Computed values

Calculations on NH<sub>3</sub> on Al-terminated Al<sub>3</sub>Ti(110) with rev-vdW-DF2 (remark: this method missed its lab check on binding energies) yield a ΔG of adsorption at 200 °C and a pressure of 10 Pa, harmonic adsorbate model of 0.25 eV, a ΔG of adsorption at 300 °C and a pressure of 10 Pa, harmonic adsorbate model of 0.46 eV and a ΔG of adsorption at 400 °C and a pressure of 10 Pa, harmonic adsorbate model of 0.66 eV.
Calculations on a Zn vacancy neighboring Si at the Ga position (VZn–SiGa) in InGaZnO<sub>4</sub> in P2/m (no cation disorder, lowest-energy defect geometry at each charge) with DD-r²SCAN (remark: not checked against measurements) yield an algebraically smallest eigenvalue of P<sub>ij</sub>, the elastic dipole tensor, in the -1 charge state with E<sub>F</sub> at the valence-band edge (positive if the crystal expands) of -6.1 eV, a middle principal elastic dipole moment at charge -1, Fermi level at VBM (sign convention: positive expands the crystal) of -4.9 eV and a P<sub>1</sub> in the -1 charge state for E<sub>F</sub> = E<sub>v</sub> (elastic dipole principal values ordered P<sub>1</sub> ≥ P<sub>2</sub> ≥ P<sub>3</sub>, positive for dilatation of the crystal) of -1.7 eV.
Calculations on a Ga dangling bond (backed by two As and one O) near the interface of Al2O3 on Ga-terminated GaAs(001) (0.5 Å into the GaAs from interface 2, the lower cation-terminated (001) face of GaAs against Al2O3, total charge 0, reaction: Ga• + HF → Ga-F + H) with HSE06 (remark: one path at one site in one model; the released atom ends up bonded, not free; not checked against measurements) yield an activation energy of the forward reaction of 0.08 eV, a reverse activation energy of 1.40 eV and an energy of reaction (final minus initial state) of -1.31 eV.
With binary-encounter-Bethe (BEB) theory on Hartree-Fock orbitals with an ωB97M-V threshold, we obtain for gaseous CrO2H(OiPr) (name: hydrido(isopropoxo)dioxochromium) (remark: not checked against measurements; its ionization threshold is unsure; Hartree-Fock's electronic state may differ from DFT's) a maximum total electron ionization cross section σ<sub>max</sub> of 14.4 Å² and an incident electron energy at maximum ionization cross section of 92 eV.
Calculations on the reaction O-H* + MoO2Cl2 → O-MoO2Cl* + HCl at a full inhibitor layer of CF3COOH (bound by CF3COOH + OH* → C2O2F3* + H2O; 3.6 per nm²), less one molecule per cell, on amorphous Al2O3 with 7.2 OH per nm² (1.11 nm² cell, gas at 10 Pa) with transition-state theory on r²SCAN+rVV10 (remark: not checked against measurements; one patch of a glass that a learned potential made; the slab has a lower form; with estimated vibrations) yield a base-10 logarithm of the per-site net rate in s⁻¹ at 250 °C, assuming no competing reactions of 1.8, a base-10 logarithm of the per-site net rate in s⁻¹ at 400 °C, assuming no competing reactions of 1.1 and a base-10 logarithm of the per-site net rate in s⁻¹ at 550 °C, assuming no competing reactions of 0.7.
Calculations on the etch reaction HfF4(s) + Hhfac(g) → HfF3(hfac)(g) + HF(g) of solid HfF<sub>4</sub> in C2/c with RPBE//r²SCAN+rVV10 (remark: only r2SCAN+rVV10 has a lab check's verdict) yield an overall energy of reaction per atom etched of 0.69 eV.
With r²SCAN+rVV10, we obtain for HCl-covered MgO(100) (0.7 HCl/nm², initially bare) (surface area of 1.41 nm² per cell) a vacuum potential energy step change from the unmodified surface, relative to the deep-slab potential of 0.88 eV.
With transition-state theory on r²SCAN+rVV10, we obtain for one Cl2 molecule in SiO<sub>2</sub> glass (diffusion bottleneck of a single cell, in an Si8O8 ring, centered 2.08 Å from the closest atom of the guest-free glass, closest contact d(Cl–O) = 2.78 Å) (remark: not checked against measurements; a learned potential made the glass; may hold only below about 10^2 Pa; uncertain by an order of magnitude or more; a real film may be far more permeable) a log₁₀[P/(mol m⁻¹ s⁻¹ Pa⁻¹)] (that cell, dilute gas, 25 °C) of -37.2.
With rev-vdW-DF2//r²SCAN+rVV10, we obtain for the reaction Ru(dmbd)(CO)3 → Ru(dmbd)(CO)3* (between the inhibitors; Ru(dmbd)(CO)3 = tricarbonyl(2,3-dimethylbutadiene)ruthenium) at a full inhibitor layer of (dimethylamino)trimethylsilane (bound by SiMe3(NMe2) → SiC5H14N* + ½ H2; 1.9 per nm²) on bare Ru(0001) (1.57 nm² cell) (remark: not checked against measurements; the inhibitors move aside, over an unknown barrier; the top may be a constrained point on the way into the layer) a ΔE<sub>TS</sub> (vs. separated reactants) of 0.98 eV and a surface reaction barrier starting from the adsorbed state of 1.43 eV.
With HSE06, we obtain for interstitial O in a stack with an a-HfO<sub>2</sub> dielectric, TaN(001) top and bottom electrodes and 4.8 extra O per nm² (1.9 Å from the outermost atomic plane of the electrode at interface 2, 8.0×10¹³ cm⁻²) (remark: one site in one model; includes a wider rearrangement of the stack; not checked against measurements) a defect formation energy at the electrode Fermi level, referenced to O<sub>2</sub> molecules of -2.53 eV.
With r²SCAN, we obtain for Pca2₁ HfO<sub>2</sub> with 12.5% Te on the cation sites (σ = 0, Hf<sub>28</sub>Te<sub>4</sub>O<sub>64</sub> SQS (one configuration), monodomain, direction 1 = longest axis, direction 3 = +P defined from the fluorite structure) (remark: not checked against measurements; functionals disagree widely) a piezoelectric charge coefficient (d33) of -0.1 pm/V and a film piezoelectric modulus d33,f under substrate clamping, along c of -1.77 pm/V.
Calculations on a single Mo adatom on one layer of pseudomorphic Ag on Pt(111) with GGA-PBEsol (remark: the added element's arrangement is assumed) yield a shortest interatomic distance to Ag at the equilibrium adsorption site (lowest in energy) of 2.74 Å, a height above the topmost atom of the clean surface at the most stable adsorption site of 2.17 Å, a net atomic charge from Bader analysis at the most stable site of 0.46 e, an adatom spin moment magnitude (Hirshfeld) at the preferred adsorption site of 4.25 μ_B and an E(hcp) − E(fcc) of 0.022 eV.
With ωB97M-V//ωB97X-D3(BJ), we obtain for the gas-phase dissociation InCl(OH2)⁺ → InCl + H2O⁺ (remark: not checked against measurements) a fragmentation energy at 0 K of 4.28 eV.
Calculations on a periodically ordered alloy containing 1 Sn_Ge per 2 Ge lattice sites in Ge in Fd-3m (charge-neutral GeSn cell with F-43m symmetry, sheared on the (111) plane in the [11-2] direction, remaining stresses relaxed to zero) with RPBE yield a τ<sub>true</sub> at shear strain γ = 1.4% of 0.31 GPa, a τ<sub>true</sub> at shear strain γ = 3.5% of 0.77 GPa, a τ<sub>true</sub> at shear strain γ = 7% of 1.47 GPa, a τ<sub>true</sub> at shear strain γ = 10.5% of 2.08 GPa, a τ<sub>true</sub> at shear strain γ = 14% of 2.60 GPa and a τ<sub>true</sub> at shear strain γ = 17.5% of 3.02 GPa.
With r²SCAN, we obtain for F occupying the oxygen site in amorphous 1:4:1 In-Ga-Zn oxide (O site with bonds to Ga (1.83, 1.87 Å) and In (2.25 Å) before defect formation, ε<sub>F</sub> at the CBM, μ = ½E(F<sub>2</sub>) and ½E(O<sub>2</sub>)) (remark: a learned potential made the glass; not checked against measurements; one site in one model) an E<sub>form</sub>, charge state +1 of -0.53 eV and an E<sub>form</sub>, charge state -1 of 1.12 eV.
With LAK on r²SCAN geometries, we obtain for an O atom (bonded to 1 In, 1 Ga and 2 Zn; 3.42 Å from the defect) at interstitial H (charge -1; as a hydroxyl; nearest metals Zn at 2.4 Å, In at 2.7 Å, In at 2.8 Å, Ga at 2.8 Å and Ga at 3.0 Å) in amorphous In-Ga-Zn-O (In:Ga:Zn = 1:3:2) (remark: such values missed their lab check; a learned potential made the glass; it may ionize in a larger cell; metals trap two of the electrons, and in HSE06 such forms are almost never as stable as charge +1) a C_Q(¹⁷O) of 1.18 MHz.
With ωB97X-D3(BJ), we obtain for gaseous NH2Cl⁺ (doublet, cation of: chloroamine) a ZPE correction of 0.702 eV.
Calculations on one F atom on free-standing monolayer h-BN with a four-atom hole (one N and its three neighbours) whose 6 rim atoms are replaced by O with HSE06-D3(BJ) on r²SCAN+rVV10 geometries (remark: r2SCAN+rVV10 missed the one such barrier measured; partly strain, at r2SCAN+rVV10's lattice constant) yield an E<sub>a</sub> for sheet penetration from the landing site of 1.49 eV, a relative energy ΔE at the permeation TS (vs. free atom) of 0.11 eV, an energy relative to ½ F2 (at the transition state for passing through) of 0.87 eV and an energy relative to an adatom on the pristine sheet (at the transition state for passing through) of 1.20 eV.
With HSE06, we obtain for N in an interstitial position neighboring H in an interstitial position (N<sub>i</sub>–H<sub>i</sub>) in baddeleyite-type HfO<sub>2</sub> (charge +1, spin 1/2, about C1 symmetry, nucleus: Hf with 7 O at 2.03 to 2.30 Å and 1 N at 2.86 Å, 2.86 Å from the atom with the most spin) (remark: this charge is never the stable one; the isotropic part lacks core polarization) a ¹⁷⁷Hf isotropic hyperfine parameter a<sub>iso</sub> of 14.1 MHz and a ¹⁷⁷Hf dipolar HFC A<sub>dip</sub> (A∥ = A<sub>iso</sub> + 2A_dip) of 1.46 MHz.
With optB88-vdW//rev-vdW-DF2, we obtain for the reaction CH3* → CH2* + H* on Rh(111) precovered with 7.9 CH3 per nm² (1.01 nm² cell) (remark: the same calculation in rev-vdW-DF2 missed its lab check on clean surfaces' barriers; the layer rearranges into a higher form than its reference, and a lower one may exist; the search may have missed a lower arrangement of the layer) an activation barrier relative to the adsorbed reactant of 0.53 eV, a reverse reaction barrier with respect to separately adsorbed products of 0.25 eV and a change in transition-state energy from the clean surface, with both energies relative to the gas of 0.75 eV.
With optB86b-vdW on r²SCAN geometries, we obtain for Cu impurity in MoP in P-6m2 (Δμ<sub>i</sub> ≤ 0 and vacancy E<sub>f</sub> ≥ 0 as the only bounds on the rich limits, no limits from other compounds) (remark: the same calculation in r2SCAN missed its lab check) an equilibrium E<sub>a</sub> for P-vacancy-assisted diffusion from the ground-state site, Mo-rich of 3.68 eV and an equilibrium E<sub>a</sub> for P-vacancy-assisted diffusion from the ground-state site, P-rich of 6.59 eV.
Calculations on Cu at the Si position (CuSi) in CoSi<sub>2</sub> in Fm-3m with RPBE on r²SCAN geometries (remark: not checked against measurements) yield a dissolution energy of Cu with elemental bulk Cu and Si as reference states of 1.47 eV.
With GGA-PBEsol, we obtain for Pca2₁ ZrO<sub>2</sub> with 12.5% Ce on the cation sites ((001)-oriented film at +2% biaxial strain, single Zr<sub>28</sub>Ce<sub>4</sub>O<sub>64</sub> special quasirandom structure) (remark: not checked against measurements) a lattice constant a of 5.395 Å, a b lattice parameter of 5.204 Å and a c-axis length of 5.064 Å.
Calculations on the etch step (*N)2(*NH)SiF + HF(g) → (*N)(*NH)SiF2 + *NH (HF breaking the Si-N back bond (to *N), with a neighbouring group of the surface as the proton's relay) on β-Si3N4(0001) with 6.0 NH2 and 6.0 NH per nm² (1.50 nm² cell) with transition-state theory on ωB97M-V//r²SCAN+rVV10 (remark: r2SCAN+rVV10 missed its lab check on barriers) yield a log10 of the rate in s⁻¹ at which a free site reacts over the barrier with the gas at 1 Torr, 250 °C of -13.1, a log10 of the rate in s⁻¹ at which a free site reacts over the barrier with the gas at 1 Torr, 600 °C of -6.9, a log10 of the rate constant (s⁻¹) from the adsorbed state at 25 °C of -25.5, a log10 of the rate constant (s⁻¹) from the adsorbed state at 250 °C of -9.2 and a log10 of the rate constant (s⁻¹) from the adsorbed state at 600 °C of -0.5.